| Compound | System | Theory | Remark | Result |
|---|---|---|---|---|
| gaseous PbI2 | name: lead diiodide | PBE0-D3(BJ)//ωB97X-D3(BJ) | not checked against measurements; probably a little low, as the bonds to iodine come out too short | E(neutral) − E(anion) with both at the neutral equilibrium geometry 1.66 eV; E(neutral) − E(anion) at the anion's equilibrium geometry 1.95 eV |
| gaseous CuH(hfac) | name: (hexafluoroacetylacetonato)hydridocopper | r²SCAN-D4//ωB97X-D3(BJ) | not checked against measurements; the double hybrid and the other functionals disagree | E(neutral) − E(anion) with both at the neutral equilibrium geometry 2.46 eV; adiabatic electron affinity 2.74 eV; E(neutral) − E(anion) at the anion's equilibrium geometry 3.44 eV |
| gaseous WF | name: tungsten monofluoride | CCSD(T)//ωB97X-D3(BJ) | not checked against measurements | E(neutral) − E(anion) with both at the neutral equilibrium geometry 1.33 eV; adiabatic electron affinity 1.34 eV; E(neutral) − E(anion) at the anion's equilibrium geometry 1.38 eV |
| gaseous SiO2 | name: silicon dioxide | CCSD(T)//ωB97X-D3(BJ) | not checked against measurements | E(neutral) − E(anion) with both at the neutral equilibrium geometry 1.44 eV; adiabatic electron affinity 2.00 eV; E(neutral) − E(anion) at the anion's equilibrium geometry 2.70 eV |
| gaseous MnF3 | name: manganese trifluoride | CCSD(T)//ωB97X-D3(BJ) | not checked against measurements | E(neutral) − E(anion) with both at the neutral equilibrium geometry 2.54 eV; adiabatic electron affinity 3.61 eV; E(neutral) − E(anion) at the anion's equilibrium geometry 5.03 eV |
| gaseous RuCl | name: ruthenium monochloride | PBE0-D3(BJ)//ωB97X-D3(BJ) | not checked against measurements; includes a large, rough spin-orbit shift; not a one-electron transition, so may not be a spectrum's first strong band | E(neutral) − E(anion) with both at the neutral equilibrium geometry 1.27 eV; E(neutral) − E(anion) at the anion's equilibrium geometry 1.41 eV |
| gaseous CuF2 | name: copper difluoride | r²SCAN-D4//ωB97X-D3(BJ) | not checked against measurements | E(neutral) − E(anion) with both at the neutral equilibrium geometry 3.29 eV; adiabatic electron affinity 3.32 eV; E(neutral) − E(anion) at the anion's equilibrium geometry 3.56 eV |
| gaseous CFCl2I | name: dichlorofluoroiodomethane | B2GP-PLYP-D3(BJ)//ωB97X-D3(BJ) | not checked against measurements | E(neutral) − E(anion) with both at the neutral equilibrium geometry 0.43 eV; adiabatic electron affinity 1.58 eV; E(neutral) − E(anion) at the anion's equilibrium geometry 2.66 eV |
| gaseous SnHI2 | name: hydridodiiodotin | r²SCAN-D4//ωB97X-D3(BJ) | not checked against measurements; probably a little low, as the bonds to iodine come out too short | E(neutral) − E(anion) with both at the neutral equilibrium geometry 2.42 eV; E(neutral) − E(anion) at the anion's equilibrium geometry 3.40 eV |
| gaseous CFI | name: fluoroiodomethylene | PBE0-D3(BJ)//ωB97X-D3(BJ) | not checked against measurements | E(neutral) − E(anion) with both at the neutral equilibrium geometry 1.27 eV; adiabatic electron affinity 1.69 eV; E(neutral) − E(anion) at the anion's equilibrium geometry 2.20 eV |
| gaseous Nb(O)Me | name: methyloxoniobium | ωB97M-V//ωB97X-D3(BJ) | not checked against measurements; spin-contaminated | E(neutral) − E(anion) with both at the neutral equilibrium geometry 0.93 eV |
| gaseous i-C3F7I | name: heptafluoro-2-iodopropane | r²SCAN-D4//ωB97X-D3(BJ) | not checked against measurements | E(neutral) − E(anion) with both at the neutral equilibrium geometry 0.38 eV; adiabatic electron affinity 2.00 eV; E(neutral) − E(anion) at the anion's equilibrium geometry 3.13 eV |
| gaseous C5F10O | name: perfluoro(3-methyl-2-butanone) | ωB97M-V//ωB97X-D3(BJ) | not checked against measurements | E(neutral) − E(anion) with both at the neutral equilibrium geometry 0.76 eV; E(neutral) − E(anion) at the anion's equilibrium geometry 2.34 eV |
| gaseous PtI2 | name: platinum diiodide | CCSD(T)//ωB97X-D3(BJ) | not checked against measurements; probably a little low, as the bonds to iodine come out too short | E(neutral) − E(anion) with both at the neutral equilibrium geometry 3.46 eV; E(neutral) − E(anion) at the anion's equilibrium geometry 3.66 eV |
| gaseous SnHI3 | name: hydridotriiodotin | B2GP-PLYP-D3(BJ)//ωB97X-D3(BJ) | not checked against measurements; probably a little low, as the bonds to iodine come out too short | E(neutral) − E(anion) with both at the neutral equilibrium geometry 1.10 eV; E(neutral) − E(anion) at the anion's equilibrium geometry 2.86 eV |
| gaseous LaF3 | name: lanthanum trifluoride | r²SCAN-D4//ωB97X-D3(BJ) | not checked against measurements | E(neutral) − E(anion) with both at the neutral equilibrium geometry 0.78 eV; adiabatic electron affinity 0.83 eV; E(neutral) − E(anion) at the anion's equilibrium geometry 1.01 eV |